Calculated properties

Crystal	System	Theory	Remark	Result
CH2-bridged OSG (SiCOH) with CH2 at 25% of the bridging sites (modeled as Si32C16O48H32)	one H2O molecule	transition-state theory on PBE0-D3(BJ) on r2SCAN+rVV10 geometries	not checked against measurements; the glass is a bond-switching model; may hold only below about 10^4 Pa; uncertain by an order of magnitude or more; a real film may be far more permeable	median log10 gas permeability over 5 cells (mol·m⁻¹·s⁻¹·Pa⁻¹, dilute limit, 25 °C) -17.4
a-Al2O3 with OH coverage of 7.2 nm⁻²	surface O atom (bonded to 2 H and Al; 0.1 Å below the adsorbate-free surface's top heavy atom) beside reacted HCl (split into Cl (on Al) and H (on O)), 0.90 nm⁻² coverage	PBEsol ΔSCF on r2SCAN+rVV10 geometries	its lab check passed, but had no case like this; one small patch, and a learned potential made the glass; the surface is metastable, as it has a lower form; other products may be lower	O 1s XPS peak position on a binding-energy scale zeroed at the adsorbate-free surface's vacuum level and calibrated with one measured line 540.54 eV; O 1s core-level shift with respect to the substrate line 4.50 eV
isolated Ag atom on a suspended pristine 1H-MoSe2 monolayer	adsorption site, 81-atom periodic sheet	r2SCAN+rVV10	-	top filled electronic level, measured from the vacuum level on the side where the atom sits -4.36 eV; LUMO energy relative to the vacuum level on the atom's side -3.95 eV
amorphous InGaZnO_x (In/Ga/Zn molar ratio 1/1/2)	O atom (neighbours Ga at 1.93 Å (which has 3 O), Zn at 2.03 Å (4 O), In at 2.19 Å (5 O), In at 2.33 Å (7 O); 2.81 Å from the defect) at an O vacancy (charge +1; the missing O was bonded to 1 In, 1 Ga and 1 Zn; nearest metals Ga at 1.6 Å, In at 2.0 Å, Zn at 2.4 Å, Zn at 3.2 Å and Zn at 3.3 Å)	r2SCAN	not checked against measurements; a learned potential made the glass; this form is never the stable one in HSE06	¹⁷O isotropic hyperfine coupling constant -48.0 MHz; ¹⁷O hyperfine tensor eigenvalue closest to zero -37.7 MHz; ¹⁷O hyperfine principal value (intermediate in magnitude) -37.8 MHz; largest-magnitude principal value of the ¹⁷O hyperfine tensor -68.4 MHz